Simulation summary

| crystal | space group | system | method | volume [Å³ per atom] |
|---|---|---|---|---|
| Mg$_{4}$GeSe$_{5}$ | No. 87 | +1.5% (001) biaxial strain | GGA-PBEsol | 21 |